NH/TiN(111) (1 ML, bulk-continuation N sites), Si atom (in SiH3; bonded to 3 H, and to N of the surface) of the adsorbed product of the step N-H* + SiH3(NiPr2) → N-SiH3* + HNiPr2, 1.08 nm⁻² coverage / r²SCAN on r²SCAN+rVV10 geometries (remark: an idealized termination; the product may have lower forms; the hole is probably overscreened in this small cell) / Bader charge of Si (with the core hole, counting its charge) 2.10 e / adsorbate's gain of Bader electrons with the core hole (which overstates the charge transfer) 0.59